| formula | symmetry | functional | remark | excess enthalpy over a mechanical mixture of Cm MgPb$_3$S$_3$Se and Cm MgPb$_3$Te$_3$Se [meV per atom] |
|---|---|---|---|---|
| MgPb3Te2SSe | P1 | DFT (r2SCAN) | doubtful: it includes the strain energy of another functional's geometry | 27.43 |
| Mg2Pb6Te5SSe2 | P1 | DFT (r2SCAN) | doubtful: it includes the strain energy of another functional's geometry | 7.988 |